Simulation summary

cubic MnZrF6 (space group Fm-3m) by PET-OMat-S (machine-learned potential) (remark: without LO-TO splitting) -> ω_max(Γ) 619 1/cm
Au2CdSnS3Se (space group Cm) by PET-MAD-S 1.6 (machine-learned potential) (remark: without LO-TO splitting) -> ω_max(Γ) 347 1/cm
Mg2TiGeO6 (space group C2/m) by DFT (PBEsol) (remark: without LO-TO splitting) -> ω_max(Γ) 709 1/cm
SrMgZnGa2 (space group I-4m2), -0.75% biaxial strain in the (110) plane by hybrid DFT (HSE06) (remark: without LO-TO splitting) -> ω_max(Γ) 244 1/cm
ScPtCu (space group I4mm) by PET-OMat-S (machine-learned potential) (remark: without LO-TO splitting) -> ω_max(Γ) 243 1/cm
HfTiRuZn (space group I4/mmm) by DFT (r2SCAN) (remark: without LO-TO splitting) -> ω_max(Γ) 255 1/cm
NbCu5 (space group Cmmm) by DFT (PBEsol) (remark: without LO-TO splitting) -> ω_max(Γ) 255 1/cm
MnSiO3 (space group R-3) by DFT (PBEsol) (remark: without LO-TO splitting) -> ω_max(Γ) 761 1/cm